First-principles data

Within hybrid DFT (HSE06), FeCo10Ni in Pmm2 (at 20 GPa) is found to have a calculated band gap of 0.00 eV.
Within DFT (PBEsol), ordered SnS0.4Se0.6 in No. 139 is found to have a calculated band gap of 0.00 eV.
ZrLaO2 in No. 166 was studied in OFR2, where its calculated band gap equals 0.00 eV.
Tl2NaKCl8 in No. 82 (uniaxial [100] strain of -3%, laterally clamped) was studied in DD-r2SCANH, where its calculated band gap equals 4.74 eV.
Within DFT (r2SCAN), Ti3Sb in No. 63 is found to have a calculated band gap of 0.00 eV. Experimentally, Ti3Sb (A15, Pm-3n) has a band gap of 0 eV (a metal, no gap).
Within DFT (r2SCAN), VTiZrN3 in No. 156 (-4.5% equibiaxial strain in (11-20)) is found to have a calculated band gap of 0.00 eV.
CCl3F3Si in No. 12 (uniaxial strain ε = +2.4% along [100]) was studied in r2SCAN0, where its calculated band gap equals 9.00 eV.
Within TASK, Cs4Au2AsP in Amm2 (-1.6% uniaxial strain along [100]) is found to have a calculated band gap of 1.66 eV.
tetragonal double perovskite AuAgCs2Cl6 (uniaxial strain ε = +1.6% along [001]) was studied in DFT (PBEsol), where its calculated band gap equals 0.56 eV.
Within hybrid DFT (HSE06), Fe4P5O13 in No. 2 (remark: not the ground state; doubtful: the cells may be in different spin or electronic states, so their differences needn't come from the stated change) is found to have a calculated band gap of 0.59 eV.
wolframite-type scandium tantalate (uniaxial strain ε = +2.4% along [010]) was studied in GW (G₀W₀@HSE06), where its calculated band gap equals 6.41 eV.
Within PBEsol+D3, Ga3PAs2 in No. 119 is found to have a calculated band gap of 0.96 eV.
Within DFT (PBEsol), MgSr2BaTe4 in No. 74 is found to have a calculated band gap of 1.38 eV.
rhombohedral AlBiO3 (+1% equibiaxial strain in (11-20)) was studied in DFT (r2SCAN), where its calculated band gap equals 3.37 eV.
AgCaSb in No. 62 (+1.5% equibiaxial strain in (001), other strain components zero) was studied in hybrid DFT (HSE06), where its calculated band gap equals 0.52 eV.
Within HISS, Ta2Se3 in No. 11 is found to have a calculated band gap of 0.00 eV.